Calculated properties

HSE06 gives nitrogen on the oxygen site in monoclinic HfO₂ [P2₁/c, monoclinic] (threefold O site, charge +4, 1 unpaired electron(s), N relaxed off-site into an interstitial-plus-vacancy-like configuration) a N–O distance (4th nearest O among the neighbors of N and of its original site) of 2.80 Å, a stretching constant k(N–O) for the 4th nearest O among atoms neighboring N or its starting site of 1.2 eV/Å², a N–O distance (5th nearest O among the neighbors of N and of its original site) of 2.81 Å and a stretching constant k(N–O) for the 5th nearest O among atoms neighboring N or its starting site of 0.1 eV/Å².
r2SCAN gives interstitial N in beta-Ga2O3 [C2/m] (neutral, 1 unpaired electron) a nearest-neighbor N–O distance of 1.34 Å, a N–O stretching force constant for the nearest O atom of 39.7 eV/Å², a nearest-neighbor N–Ga distance of 1.89 Å, a N–Ga stretching force constant for the nearest Ga atom of 14.6 eV/Å², a d(N–Ga) for the 2nd closest Ga atom of 1.94 Å and a radial N–Ga force constant kr (2nd closest neighbouring Ga atom) of 11.4 eV/Å².